{"compound": "the gas-phase ligand exchange Ru(CH3)Cp(CO)2 + AlH3 → RuH(CH3)(CO)2 + AlH2Cp", "method": "transition-state theory with Eckart tunneling on r2SCAN-D4//ωB97X-D3(BJ)", "remark": "not checked against measurements; in ωB97M-V at 300 °C it's limited by the products' separation, so only an upper bound", "log10 k_HPL at 100 °C (k in cm³/molecule/s)": -24.5, "log10 k_HPL at 200 °C (k in cm³/molecule/s)": -20.6, "log10 k_HPL at 300 °C (k in cm³/molecule/s)": -18.1, "log10 k_HPL at 400 °C (k in cm³/molecule/s)": -16.8}
{"compound": "near-interfacial V_O defect containing 2 added H atoms, a-SiO2 on a-InGaZnO4", "system": "z = 3.3 Å into amorphous InGaZnO4, with z = 0 at interface 1", "method": "DFT-r2SCAN", "remark": "one site in one model; includes a wider rearrangement of the stack; a lower structure may be missing; the passivant doesn't stay bonded at the defect; an unsure charge correction; not checked against measurements", "E_b (positive = bound) vs. 2 isolated interstitial H atoms 6.0 Å into a-InGaZnO4, E_F at the VBM of a-InGaZnO4 [eV]": -0.60, "E_b (positive = bound) vs. 2 isolated interstitial H atoms 6.0 Å into a-InGaZnO4, E_F at midgap of a-InGaZnO4 [eV]": -0.60, "E_bind (>0 if bound) with respect to 2 separate H_i at 6.0 Å inside a-InGaZnO4, E_F at the a-InGaZnO4 conduction-band minimum [eV]": -0.60}
{"compound": "In-Ga-Zn oxide (amorphous, 2:2:1 metal atomic ratio)", "system": "O atom (bonded to 2 In and 1 Ga; 1.65 Å from the defect) at interstitial H (charge -1; as a hydroxyl; nearest metals In at 2.6 Å, Ga at 2.7 Å, In at 2.8 Å, In at 2.9 Å and In at 2.9 Å)", "method": "DFT-r2SCAN", "remark": "not checked against measurements; a learned potential made the glass; the structure isn't a minimum in HSE06; metals trap two of the electrons, and in HSE06 such forms are almost never as stable as charge +1; includes a lasting rearrangement of the glass; without the cell's charged background, about 0.2 eV higher per unit of positive charge; with the core hole its sign may differ", "initial-state chemical shift of the O 1s binding energy from its mean in the defect-free film [eV]": 0.04, "O 1s BE shift (initial state only, same atom, defective minus pristine) [eV]": -0.02}
{"compound": "Zr–O bond cleavage in Zr(OH)3-OZr(OH)3 (a cluster model of ZrO2) by HF in aqueous solution", "system": "microsolvated by 3 extra waters, 1 mol/L etchant, metal binds the entering ligand first", "method": "ωB97M-V/SMD//B3LYP-D4", "remark": "this method missed its lab check; the metal has fewer neighbors than in many solids, so may react far more easily than its film; the metal may hold too few waters; ωB97M-V's barriers on metals are below measured ones; forms with a further bridge, which can be much lower, were left out", "overall free-energy barrier ΔG‡ (25 °C, largest climb from the reactants or any earlier minimum) [kJ/mol]": 55.1, "log10(k_Eyring/s⁻¹) per bond at 25 °C with 1 mol/L etchant": 3.1}
{"compound": "the gas-phase dissociative electron attachment e⁻ + Hf(NH2)3 → Hf(NH2)2⁻ + NH2", "method": "r2SCAN-D4//ωB97X-D3(BJ)", "remark": "not checked against measurements", "minimum energy thermochemically required for the reaction at 0 K [eV]": 4.24}
{"compound": "gaseous SnMe(CF3)⁺", "system": "doublet, cation of: methyl(trifluoromethyl)tin", "method": "ωB97X-D3(BJ)", "zero-point energy [eV]": 1.325}
{"compound": "[PO(OH)3]⁰(aq)", "system": "singlet, tetrahedral structure", "method": "ωB97M-V/SMD//B3LYP-D4 with no outer waters", "HOMO energy level (E_HOMO) [eV]": -11.412, "E_LUMO (possibly a diffuse state) [eV]": 0.733, "solvation energy ΔE_solv in implicit solvent [kJ/mol]": -77.5, "dipole magnitude [D]": 5.14}
{"compound": "In-Ga-Zn oxide (amorphous, 1:1:4 metal atomic ratio)", "system": "H atom (neighbours Ga at 1.77 Å (which has 3 O), Ga at 1.91 Å (3 O), Zn at 1.98 Å (4 O); nearest O at 2.75 and 2.80 Å) at an O vacancy holding two H (charge +2; as one H on metal and a hydroxyl; the missing O was bonded to 2 Ga and 1 Zn; nearest metals Ga at 1.8 Å, Zn at 1.9 Å, Ga at 2.0 Å, Ga at 3.2 Å and Ga at 3.4 Å)", "method": "HSE06 on r2SCAN geometries", "remark": "such values missed their lab check, which had only other elements; a learned potential made the glass; the sign means little, as η is near 1", "NQCC C_Q for ²H [MHz]": -0.043, "quadrupolar asymmetry": 0.88}
{"compound": "regular In-O bond near the a-Al2O3/a-InGaZnO4 interface", "system": "2.0 Å into the amorphous InGaZnO4 from interface 1, total charge 0, reaction: In-O + NH3 → In-NH2 + H-O", "method": "RPBE", "remark": "one path at one site in one model; the bonds that change differ from those named; an end point may not be fully relaxed; the path dips below its end; not checked against measurements", "ΔE_rxn [eV]": 0.35}
{"compound": "bare TiN(100) slab", "system": "reaction Mo(NtBu)2(NMe2)2 → Mo(NtBu)2(NMe2)* + NMe2* (Mo(NtBu)2(NMe2)2 = bis(tert-butylimido)bis(dimethylamido)molybdenum) at a full inhibitor layer of acetic acid (bound by AcOH → C2H3O2* + ½ H2; 5.6 per nm²), lateral cell area 1.78 nm², under 10 Pa of gas", "method": "transition-state theory on rev-vdW-DF2//r2SCAN+rVV10", "remark": "not checked against measurements; a higher saddle may lie on the way; a surface atom is drawn up, over an unknown barrier; from a constrained structure, not a true saddle; its electronic state is in doubt; the inhibitors move aside, over an unknown barrier; the product can fall back, so it assumes a further step that takes 1 s; with estimated vibrations", "log10 of the site-normalised net rate (s⁻¹) at 150 °C, parallel reactions not considered": -56.0, "log10 of the site-normalised net rate (s⁻¹) at 250 °C, parallel reactions not considered": -49.0, "log10 of the site-normalised net rate (s⁻¹) at 350 °C, parallel reactions not considered": -44.2}
{"compound": "gas-phase reaction [GaCl2(NMe2)]2 → 2 GaCl2(NMe2)", "method": "ωB97M-V//PBE0-D3(BJ)", "remark": "not checked against measurements", "Δ_dissH(298 K) [kJ/mol]": 238.8, "Gibbs energy change on reaction at 298 K and 1 bar [kJ/mol]": 173, "Gibbs energy change on reaction at 500 K and 1 bar [kJ/mol]": 129, "Gibbs energy change on reaction at 700 K and 1 bar [kJ/mol]": 86}
{"compound": "freestanding ZrO2 membrane with (010) faces and 6 cation layers, derived from the polar oIII polymorph (Pca2_1)", "system": "bulk P along [001], HF surface density of 1 per 27 Å² on each of the two faces", "method": "r2SCAN+rVV10", "remark": "not checked against measurements", "specific surface energy (mean of both faces, relative to the crystal and free HF at 0 K) [J m-2]": 0.6, "excess energy over the bulk monoclinic (P21/c) polymorph and free HF molecules at 0 K [meV per cation]": 215.5, "bulk energy of the parent phase with respect to monoclinic P21/c bulk [meV per cation]": 34.8, "energy of adsorption on the initially bare film, per HF (negative when energetically favoured) [eV]": -2.418}
{"compound": "CuAl2", "space_group": "I4/mcm, tetragonal", "system": "interstitial C atom", "method": "DFT-PBEsol", "remark": "not checked against measurements", "formation energy relative to the most stable C site in the extreme Cu-rich limit, where a native defect has zero formation energy [eV]": 0.00, "formation energy relative to the most stable C site in the extreme Al-rich limit, where a native defect has zero formation energy [eV]": 0.00, "defect formation energy relative to the lowest-energy C site, with chemical potentials halfway between their extremes [eV]": 0.00}
{"compound": "HNCO on an otherwise clean Cu(111) surface", "system": "molecularly adsorbed at 1.14 per nm²", "method": "rev-vdW-DF2", "minimum C-Cu distance between adsorbate C and surface Cu [Å]": 1.99}
{"compound": "gas-phase dissociative ionization e⁻ + SiMe3(nBu) → SiMe3⁺ + nBu + 2 e⁻", "method": "r2SCAN-D4//ωB97X-D3(BJ)", "remark": "not checked against measurements", "minimum energy thermochemically required for the reaction at 0 K [eV]": 9.75}
{"compound": "Heusler Cu2TiAl", "system": "geometry optimized at the r²SCAN level", "method": "HSE06 + Boltzmann transport with a constant mean free path", "remark": "not checked against measurements", "transverse Lorentz-force magnetoresistance Δρ/ρ (mean over three axes, B × MFP = 100 T nm) [%]": 0.16, "transverse Lorentz-force magnetoresistance Δρ/ρ (mean over three axes, B × MFP = 1000 T nm) [%]": 9.4, "longitudinal orbital MR (three-axis average, field × mean free path = 100 T nm) [%]": 0.25, "longitudinal orbital MR (three-axis average, field × mean free path = 1000 T nm) [%]": 14}
{"compound": "the reaction H2O* → OH* + H* on Si-terminated IrSi(011) (axes b < a < c)", "method": "harmonic transition-state theory on rev-vdW-DF2", "remark": "this method missed its lab check on barriers", "log10(k_1/s⁻¹), forward step, T = 200 °C": 11.5, "log10(k_1/s⁻¹), forward step, T = 300 °C": 11.6, "log10(k_1/s⁻¹), forward step, T = 400 °C": 11.7, "common logarithm of the rate constant of the back reaction in s⁻¹ per site, at 300 °C and unit coverages": 3.2, "log10 of the reaction probability per gas-surface collision at 300 °C": 0.0}
{"compound": "substitutional Cl on the O site in amorphous In-Ga-O (In:Ga = 1:2)", "system": "at an O site originally bonded to Ga at 1.79 Å, Ga at 1.83 Å", "method": "DFT-HSE06", "remark": "a learned potential made the glass; not checked against measurements; one site in one model", "charge-state transition level (+1/-1) under the CBM [eV]": -0.15}
{"compound": "tetragonal SrTiO3", "space_group": "I4/mcm", "system": "Al on Ti's site, charge 0, spin 1/2, about C1 symmetry, nucleus: O with 1 Al at 1.91 Å, 1 Ti at 1.91 Å and 3 Sr at 2.74 to 2.78 Å, 2.62 Å from the atom with the most spin", "method": "r2SCAN on HSE06 geometries", "remark": "this charge is never the stable one; some of the distortion may be the host's own", "net unpaired spin inside the atomic Voronoi polyhedron [electrons]": 0.082}
{"compound": "Σ35 (513)[11-2] symmetric tilt grain boundary in diamond-cubic Ge", "method": "DFT-r2SCAN", "remark": "not checked against measurements", "separation work [J m-2]": 2.13}
{"compound": "Mn-doped m-HfO2 (P21/c), 6.25 cat% Mn, with 3.12% compensating O vacancies", "system": "stress-free, Hf30Mn2O62 SQS supercell, one configuration", "method": "r2SCAN+rVV10", "effective coordination number of manganese": 5.7, "average length of bonds to Mn [Å]": 2.155, "effective coordination number of hafnium": 6.6, "average length of bonds to Hf [Å]": 2.119, "effective coordination number of oxygen": 3.4, "average length of bonds to O [Å]": 2.122}
{"compound": "zinc-blende BN", "system": "complex formed by an interstitial H atom and O on the N site, minimum-energy configuration at every charge state", "method": "DFT-r2SCAN", "remark": "the pair may not be bound; not checked against measurements", "charge-state +2 relaxation volume, Fermi level pinned to the valence band edge [Å3]": 5.3, "relaxation volume ΔV_rel of the +2 charge state, Fermi energy at the conduction band edge [Å3]": 6.4, "lower bound over defect orientations of the formation energy change per unit tensile biaxial strain in the (001) plane, charge +2, Fermi level at VBM [meV/%]": -217, "biaxial strain coefficient of the defect formation energy ((001) plane, tensile positive), highest value over all orientations, charge state +2, Fermi energy at the valence-band edge [meV/%]": -176, "minimum ∂E_form/∂ε over orientations, uniaxial tension along [110] with lateral relaxation, charge state +2, Fermi level at E_v [meV/%]": -182, "formation energy change per unit tensile strain under [110] uniaxial stress, highest value over orientations, q = +2, E_F at the valence band maximum [meV/%]": -37}
{"compound": "diamond cubic Si", "space_group": "Fd-3m", "system": "Ge on Si's site next to interstitial N, charge 0, spin 1/2, about Cs symmetry, nucleus: Si with 1 N at 1.77 Å and 4 Si at 2.33 to 2.66 Å, 2.66 Å from the atom with the most spin", "method": "PBEsol on HSE06 geometries", "remark": "rough, as it's sensitive to the k-mesh; the isotropic part lacks core polarization", "²⁹Si a_iso [MHz]": -25.7, "anisotropic HF interaction constant b for ²⁹Si (defined by A∥ = a + 2b) [MHz]": -1.13}
{"compound": "low-density a-InGaZnO4 (ρ = 4.75 g/cm³)", "system": "In atom (bonded to 5 O; 3.10 Å from the defect) at an O vacancy holding one H (charge +1; as H on metal; the missing O was bonded to 1 Ga and 2 Zn; nearest metals Ga at 1.8 Å, Zn at 2.1 Å, Zn at 2.8 Å, In at 3.1 Å and Ga at 3.7 Å)", "method": "LAK on r2SCAN geometries", "remark": "such values missed their lab check, which had only other elements; a learned potential made the glass", "nuclear quadrupole interaction constant C_Q(¹¹⁵In) [MHz]": -136}